DFT results

formula  case  functional  remark  result
cyclo-C(CH2CH3)(O)CHCCCH adsorbed on Ir(100)  -  rev-vdW-DF2  -  net adsorbate charge (Bader partitioning of the electron density) -0.90 e; ΔΦ upon adsorption (1 adsorbate per 1.19 nm²) -0.77 eV; highest adsorbate normal-mode frequency (harmonic approximation) 3077 cm-1
RuH2(PF3)4(ads) on NH-precovered Ru(0001) with a NH areal density of 5.7 × 10^14 cm⁻²  cell cross-section 1.59 nm^2  rev-vdW-DF2  an adsorbed state may be short-lived; only a state on top of the layer, and a chemisorbed one may have been missed; it may split as it lands  net adsorbate charge (Bader partitioning of the electron density) -0.11 e; work function change upon adsorption, ΔΦ 0.16 eV; highest adsorbate normal-mode frequency (harmonic approximation) 1904 cm-1